First-principles data

* the reaction Me-amd* → CH3NC(CH3)NCH2* + H* on Ni-terminated δ-Ni2Si(100) (axes b < a < c), Me-amd: N,N'-dimethylacetamidinate: r2SCAN+rVV10//rev-vdW-DF2 (remark: the same calculation in rev-vdW-DF2 missed its lab check) barrier height from the adsorbed reactant to the transition state 0.83 eV
* reaction Ru(chd)(CO)3* → Ru(cyclo[CH2CHCHCHCHCH])(CO)3* + H* on Ru(0001) precovered with 7.5 NH per nm², 1.59 nm² cell, chd: 1,3-cyclohexadiene: optB88-vdW//rev-vdW-DF2 (remark: the same calculation in rev-vdW-DF2 missed its lab check on clean surfaces' barriers; a lower path, on which other bonds change too, may exist) barrier height from the adsorbed reactant to the transition state 1.74 eV, TS energy vs. gas-phase reactant -0.95 eV, change in apparent activation energy relative to the clean surface, both measured from the gas phase 1.91 eV
* reaction acac* → CH3C(CH)O* + CH3CO* on Ir(111), acac: acetylacetonate: r2SCAN+rVV10//rev-vdW-DF2 (remark: the same calculation in rev-vdW-DF2 missed its lab check) barrier height from the adsorbed reactant to the transition state 0.41 eV
* decomposition of adsorbed CH3CO to adsorbed CH3 and adsorbed CO on the Mo(110) surface: r2SCAN+rVV10//rev-vdW-DF2 (remark: the same calculation in rev-vdW-DF2 missed its lab check) barrier height from the adsorbed reactant to the transition state 1.42 eV
* decomposition of surface-bound CHCHCHCCHC to surface-bound CCHCHCCHC and hydrogen adatom on Rh(111): rev-vdW-DF2 (remark: this method missed its lab check) barrier height from the adsorbed reactant to the transition state 0.34 eV
* the reaction CH3CCHCCH2* → CH2CCHCCH2* + H* on Al-terminated RuAl(100): optB88-vdW//rev-vdW-DF2 (remark: the same calculation in rev-vdW-DF2 missed its lab check) barrier height from the adsorbed reactant to the transition state 1.38 eV
* reaction Ni(CH3CH(CH2)CH3)Cl* → Ni(CH3C(CH2)CH3)Cl* + H* on Al/Ni-terminated NiAl(110): rev-vdW-DF2 (remark: this method missed its lab check; the barrier may be too low, as DFT didn't follow the whole path) barrier height from the adsorbed reactant to the transition state 0.43 eV
* CH3C(CH2)OH_ad → CH3C(CH)OH_ad + H_ad on RhSi(011) (MnP-type, Si-terminated, axes b < a < c): optB88-vdW//rev-vdW-DF2 (remark: the same calculation in rev-vdW-DF2 missed its lab check) barrier height from the adsorbed reactant to the transition state 0.72 eV, TS energy vs. gas-phase reactant -0.39 eV
* the reaction Ti(CH3CH(CH3)O)2* → Ti(CH3CH(CH3)O)(CH3C(CH3)O)* + H* on Al-terminated γ-TiAl(110): r2SCAN+rVV10//rev-vdW-DF2 (remark: the same calculation in rev-vdW-DF2 missed its lab check; the energy of spin polarization is rev-vdW-DF2's; the barrier may be too low, as DFT didn't follow the whole path; the slab's lower magnetic state isn't used) barrier height from the adsorbed reactant to the transition state 0.91 eV
* elementary step CH3CCH* + * → CH2CCH* + H* on CoSi2(111) with Si termination: RPBE//rev-vdW-DF2 barrier height from the adsorbed reactant to the transition state 1.57 eV, TS energy vs. gas-phase reactant 0.07 eV
* CH2CC* → CHCC* + H* on C49 TiSi2(021) (Si-terminated, a < c < b setting): optB88-vdW//rev-vdW-DF2 (remark: the same calculation in rev-vdW-DF2 missed its lab check) barrier height from the adsorbed reactant to the transition state 0.96 eV
* decomposition of surface-bound CH2CHCHC to surface-bound CHCHCHC and hydrogen adatom on Ni(111): r2SCAN+rVV10//rev-vdW-DF2 (remark: the same calculation in rev-vdW-DF2 missed its lab check) barrier height from the adsorbed reactant to the transition state 0.63 eV
* cyclo[CH(SiH)CHCHCHCH]* ⟶ (Cp)* + SiH* on NbSi2(10-12) with Si termination: optB88-vdW//rev-vdW-DF2 (remark: the same calculation in rev-vdW-DF2 missed its lab check) barrier height from the adsorbed reactant to the transition state 0.43 eV
* reaction Mo(CO)6* → Mo(CO)5* + CO* on Si-terminated tetragonal MoSi2(112) precovered with 2.4 Cl per nm², slab cell with a surface area of 1.65 nm²: rev-vdW-DF2 (remark: this method missed its lab check on clean surfaces' barriers) barrier height from the adsorbed reactant to the transition state 0.66 eV, reverse activation energy relative to the separately adsorbed products 1.35 eV, TS energy vs. gas-phase reactant 0.15 eV
* the reaction AlClI* → AlI* + Cl* on Al/Sc-terminated Al3Sc(111): RPBE//rev-vdW-DF2 barrier height from the adsorbed reactant to the transition state 0.17 eV
* surface reaction MoF5(ads) → MoF4(ads) + F(ads) on the Mo/N-terminated (001) plane of β-Mo2N: r2SCAN+rVV10//rev-vdW-DF2 (remark: the same calculation in rev-vdW-DF2 missed its lab check; may include the slab's own magnetism; it probably has a faster way to split) barrier height from the adsorbed reactant to the transition state 1.04 eV, TS energy vs. gas-phase reactant -5.35 eV